Calculated properties

| formula | symmetry | case | theory | result |
|---|---|---|---|---|
| Fe2CoPt2Ni3 | Pmmm | at 4 GPa | EAM (force field) | volume 11.4 Å³/atom |
| PtCuAl6 | P-6m2 | - | LDA | calculated Eg 0.00 eV |